Calculated properties

Compound & Symmetry & System & Functional & Remark & Result \\
\hline
silyl-transfer reaction SnCl2 + SiH4 → Sn(SiH3)Cl + HCl in the gas phase & - & - & ωB97X-D3(BJ) & - & r(Sn–Cl) of the reacting bond in the first reactant 2.35 Å; Mayer bond order of the reacting Sn-Cl bond in the first reactant 1.01; Hirshfeld charge q_Sn in reactant 1 0.49 e; r(H-Si) for the reacting bond of reactant 2 1.48 Å; Mayer bond order of the reacting H-Si bond in the second reactant 0.96 \\
IrCl(CO)3* + AlCl2* → Ir(CO)3* + AlCl3* step on the (110) surface of IrAl with mixed Al/Ir termination & - & - & r2SCAN+rVV10//rev-vdW-DF2 & this method puts whole depositions too far uphill & reaction energy relative to isolated adsorbed species, without coadsorbate interactions -0.54 eV \\
nickel monoaluminide & No. 221 & freestanding 0.74 nm thick membrane with (111) surface orientation, made, ordered array of 7.1 nitrogen adatoms per nm² on the upper face of 9 atomic layers ending in aluminum on both sides & RPBE on rescaled r2SCAN geometries & - & DOS at E_F per conductor atom 0.799 states/(eV atom) \\
amorphous Al2O3 with 7.2 OH per nm² & - & reaction O-H* + WF6 → O-WF5* + HF at a full inhibitor layer of acetic acid (bound by AcOH + OH* → C2H3O2* + H2O; 5.4 per nm²), 1.11 nm² cell & optB88-vdW//r2SCAN+rVV10 & not checked against measurements; one patch of a glass that a learned potential made; the reference layer relaxed to a lower form; the slab has a lower form & reaction energy to the fully separated products, referenced to the separated reactants 1.20 eV \\